Crystal	Symmetry	System	Method	Result
half-Heusler IrMnSb	F-43m	+1.5% biaxial strain in the (111) plane	DFT-PBE	electronic density of states near the Fermi level (within about 0.2 eV) 0.593 states/eV per atom; avg. Fermi velocity v_F 4.195 10⁵ m/s; spin polarization near E_F 20.62 %; max. atomic spin moment m_s 3.981 μ_B; energy difference ΔE with respect to the unstrained lattice 4.812 meV/atom; mean in-plane stress (negative in compression) 2.617 GPa
TiNbSi4	F222	-3.6% biaxial strain in the (010) plane, other dimensions held	DFT-PBE	electronic density of states near the Fermi level (within about 0.2 eV) 0.253 states/eV per atom; energy difference ΔE with respect to the unstrained lattice 63.27 meV/atom; mean in-plane stress (negative in compression) -21.00 GPa